Compound, Functional, Remark, Result
orthorhombic PtGe(101)/bcc W(110) stack, r2SCAN+rVV10, -, interfacial work of separation 4.00 J m⁻²; shortest nearest-neighbour distance across the interface 2.60 Å; contact potential difference -0.0245 eV
hexagonal MoN(10-10)/anti-ThCr2Si2-type Gd2BiO2(001) stack, r2SCAN+rVV10, -, interfacial work of separation 3.01 J m⁻²; shortest nearest-neighbour distance across the interface 2.36 Å; contact potential difference 0.872 eV
cubic TiN(100)/monoclinic Cu2GeS3(010) stack, r2SCAN+rVV10, this method failed a lab check: work of separation, interfacial work of separation 1.22 J m⁻²
Mo(110) on SiO2(0001) (quartz structure), r2SCAN+rVV10, this method failed a lab check: a work of adhesion's change between two substrates, "interfacial work of separation 0.310 J m⁻²; min(W_sep, 2γ_metal) 0.312 J m⁻²; contact angle 155 deg"
hexagonal La(0001)/trigonal CaMg2Bi2(0001) stack, r2SCAN+rVV10, this method failed a lab check: work of separation, interfacial work of separation 1.51 J m⁻²
"Pm-3m TbMg(100) on F-43m ZnS(100), fit 2", r2SCAN+rVV10, this method failed a lab check: work of separation, interfacial work of separation 3.41 J m⁻²
"orthorhombic SrSi6N8(100)/cubic Li2Te(110) stack, fit 2", r2SCAN+rVV10, -, interfacial work of separation 1.39 J m⁻²; shortest nearest-neighbour distance across the interface 1.95 Å; dipole-induced potential shift at the interface -0.139 eV
α-AlAsO4(0001)/trigonal Hf2N2S(0001) stack, r2SCAN+rVV10, -, interfacial work of separation 1.32 J m⁻²; shortest nearest-neighbour distance across the interface 1.84 Å; dipole-induced potential shift at the interface 0.534 eV
hexagonal WSe2(0001)/monoclinic PbTi3O7(001) stack, r2SCAN+rVV10, -, interfacial work of separation 0.315 J m⁻²; shortest nearest-neighbour distance across the interface 2.94 Å; dipole-induced potential shift at the interface -0.122 eV
rhombohedral La4Ti3O12(0001)/hexagonal MoTe2(0001) stack, r2SCAN+rVV10, -, interfacial work of separation 0.416 J m⁻²; shortest nearest-neighbour distance across the interface 3.42 Å; dipole-induced potential shift at the interface -0.300 eV
TaN(11-20) (P-6m2)/monoclinic ScAl3N4(010) [wurtzite (11-20)] stack, r2SCAN+rVV10, this method failed a lab check: work of separation, interfacial work of separation 2.58 J m⁻²
monoclinic V2O5(001)/cubic BP(111)B stack, r2SCAN+rVV10, -, interfacial work of separation 1.53 J m⁻²; shortest nearest-neighbour distance across the interface 1.32 Å; dipole-induced potential shift at the interface 2.14 eV
Pnma NdRhO3(100) on Cmcm Ta3N5(001), r2SCAN+rVV10, -, interfacial work of separation 2.07 J m⁻²; shortest nearest-neighbour distance across the interface 2.06 Å; dipole-induced potential shift at the interface -0.217 eV
trigonal Sc2C(01-11)/δ-ZnCl2(010) stack, r2SCAN+rVV10, this method failed a lab check: work of separation, interfacial work of separation 1.87 J m⁻²
pyrochlore Gd2Ti2O7(110)/CaFe2O4-type SrY2O4(001) stack, r2SCAN+rVV10, -, interfacial work of separation 1.36 J m⁻²; shortest nearest-neighbour distance across the interface 1.91 Å; dipole-induced potential shift at the interface 0.476 eV
tetragonal MnO2(110)/cubic CsCl(110) stack, r2SCAN+rVV10, -, interfacial work of separation 0.337 J m⁻²; shortest nearest-neighbour distance across the interface 3.14 Å; dipole-induced potential shift at the interface 1.30 eV
cubic TiN(100)/rhombohedral NaNO3(11-20) stack, r2SCAN+rVV10, this method failed a lab check: work of separation, interfacial work of separation 1.10 J m⁻²
"P4/nmm SrHBr(001) on Pm-3m BaSnO3(100), fit 2", r2SCAN+rVV10, -, interfacial work of separation 0.302 J m⁻²; shortest nearest-neighbour distance across the interface 3.06 Å; dipole-induced potential shift at the interface -0.345 eV
R-3m NiBr2(0001) on I-42m Cu2CdSiTe4(001), r2SCAN+rVV10, -, interfacial work of separation 0.233 J m⁻²; shortest nearest-neighbour distance across the interface 3.31 Å; dipole-induced potential shift at the interface 0.216 eV
bcc Na(110)/zinc-blende ZnTe(110) stack, r2SCAN+rVV10, this method failed a lab check: work of separation, interfacial work of separation 0.674 J m⁻²
Pm-3m Sr3SnO(100) on Pnma LaAsTe(001), r2SCAN+rVV10, this method failed a lab check: work of separation, interfacial work of separation 1.27 J m⁻²
α-V2C(010)/bcc Mo(110) stack, r2SCAN+rVV10, -, interfacial work of separation 4.98 J m⁻²; shortest nearest-neighbour distance across the interface 2.03 Å; contact potential difference -1.12 eV
cubic LaSn3(110)/L12 NbRh3(110) stack, r2SCAN+rVV10, -, interfacial work of separation 3.83 J m⁻²; shortest nearest-neighbour distance across the interface 2.56 Å; contact potential difference 0.0979 eV
Pna21 ZnGeN2(010) on Cmcm Ta3N5(110), r2SCAN+rVV10, -, interfacial work of separation 1.77 J m⁻²; shortest nearest-neighbour distance across the interface 1.88 Å; dipole-induced potential shift at the interface 0.429 eV